Simulation summary

r²SCAN+rVV10 predicts that tricarbonyl(trimethylenemethane)ruthenium adsorbed on a full inhibitor layer of pyridine (bound by pyridine → pyridine*; 2.5 per nm²), less one molecule per cell, on bare Ru(0001) (1.57 nm² cell) has a shortest distance from the molecule's C to the surface's Ru of 2.03 Å, a height of the precursor's Ru above the undisturbed layer's top heavy atom of 0.2 Å and a net Bader charge of the adsorbed molecule of -1.48 e.